We ran DFT-LDA on Ti2MoWAg6Al6 (Fmmm) (+1.2% uniaxial strain along [010]) and found that its density of states N(E) averaged over approximately EF ± 0.4 eV is 0.701 states/eV per atom.
We ran DFT (r2SCAN) on Ti₃Ir₂NiIn₂Si (Amm2, No. 38) (Pm ordering, 55% unlike pairs) and found that its V/N is 15.6 Å3/atom.